First-principles data

Compound & Symmetry & Case & Functional & Remark & Result \\
\hline
Si & - & Nb interstitial defect (Nb_i), charge +1, spin 1, about C3v symmetry & HSE06 hybrid DFT & sensitive to the k-mesh & net spin on all the Nb atoms 0.86 electrons; net spin on all the Si atoms 1.14 electrons \\
the reaction SiH2OH* → SiH2* + OH* on Si-terminated Mo3Si(110) & - & - & r2SCAN+rVV10//rev-vdW-DF2 & the same calculation in rev-vdW-DF2 missed its lab check & activation barrier from the adsorbed reactant 0.36 eV \\
amorphous SiO2 with 4.1 OH per nm² & - & tricarbonyl(2,3-dimethylbutadiene)ruthenium adsorbed on a full inhibitor layer of bis(dimethylamino)dimethylsilane (bound by SiMe2(NMe2)2 + H* → SiC4H12N* + C2H7N; 2.1 per nm²), 1.45 nm² cell & rev-vdW-DF2//r2SCAN+rVV10 & not checked against measurements; one patch of a glass that a learned potential made; the slab has a lower form & molecular adsorption energy (negative if bound) -0.68 eV \\
Pd_3/hydroxylated α-Al2O3(0001) with 15.3 μ-OH per nm² & - & unreacted with the surface & rev-vdW-DF2 & the same calculation in r2SCAN+rVV10 missed its lab check; the flat form isn't level & energy of the heaped or upright form less the flat-lying form -0.24 eV \\
Al(CH3)3Cl + RuCl(CO)3 → Ru(CH3)Cl(CO)3 + Al(CH3)2Cl reaction with all species adsorbed on Al-terminated RuAl(100) & - & - & r2SCAN+rVV10//rev-vdW-DF2 & the same calculation in rev-vdW-DF2 missed its lab check; an adsorbate has partly split & activation barrier from the separately adsorbed reactants 1.30 eV \\
Cl on O's site in amorphous Ga-Zn oxide (Ga:Zn = 1:2) & - & at an O site originally bonded to Ga at 1.83 Å, Ga at 1.85 Å, Zn at 1.99 Å & HSE06 (relaxed in HSE06) & a learned potential made the glass; not checked against measurements; one site in one model; includes a lasting rearrangement of the glass & transition level below conduction band (+1/-1) -0.68 eV \\
Ru(0001) with adsorbed CCH2CH2CH(O)CHC & - & - & rev-vdW-DF2 & - & shortest bond from adsorbate C to surface Ru 1.96 Å; shortest bond from adsorbate O to surface Ru 2.09 Å; longest C-C bond length within the adsorbate 1.55 Å; C-O bond length within the adsorbate 1.45 Å \\
Ba-doped m-ZrO2 (P21/c), 6.25 cat% Ba, with 3.12% compensating O vacancies & - & clamped to the polar phase's (001) plane at -2% biaxial strain, in its own lowest orientation, one quasi-random Zr30Ba2O62 cell & DFT (PBEsol) & not checked against measurements & shortest edge of the pseudocubic cell 4.948 Å; middle edge of the pseudocubic cell 5.193 Å; longest edge of the pseudocubic cell 5.381 Å \\
In-Ga-O in the amorphous phase (In:Ga at. ratio 1:1) & - & In atom (bonded to 5 O; 2.52 Å from the defect) at an O vacancy holding one H (charge +1; as H on metal; the missing O was bonded to 3 In; nearest metals In at 2.0 Å, In at 2.2 Å, In at 2.5 Å, Ga at 3.4 Å and In at 3.4 Å) & HSE06 on r2SCAN geometries & such values missed their lab check, which had only other elements; a learned potential made the glass & quadrupole coupling C_Q of ¹¹⁵In 249 MHz \\
ZnInGaO4 & R3m, no. 160 & substitutional W impurity at the Zn site (W_Zn), ordered model, charge +4, no free-carrier scattering, 1e20 defects/cm³, averaged over directions & HSE06 (partly with r2SCAN force constants) + T-matrix and Boltzmann transport & the same calculation in r2SCAN missed its lab check on dopants that give free carriers; the defect's scattering is probably a little low; the real, disordered material conducts heat much less well; probably a little high, from the phonon mesh & reduction of the lattice thermal conductivity at 300 K 39 %; added thermal resistivity at 300 K 25 m K/kW \\
Si2N2O & Cmc2_1, no. 36 & pair made of a H interstitial defect and a substitutional C impurity at the N site (H_i–C_N), charge -1, spin 1/2, about C1 symmetry, nucleus: C with 1 H at 1.76 Å and 3 Si at 1.77 to 1.78 Å, part of the defect, 1.76 Å from the atom with the most spin & PBEsol on HSE06 geometries & this charge is never the stable one & isotropic ¹³C hyperfine coupling a 45.2 MHz; axial ¹³C hyperfine coupling b (A∥ = a + 2b) 28.6 MHz; net spin on the atom (in its Voronoi cell) 0.317 electrons \\
gas-phase dissociative ionization e⁻ + PCl2(NEtMe) → PCl2 + NEtMe⁺ (rearranged) + 2 e⁻ & - & - & PBE0-D3(BJ)//ωB97X-D3(BJ) & not checked against measurements & thermochemical threshold energy at 0 K 8.21 eV \\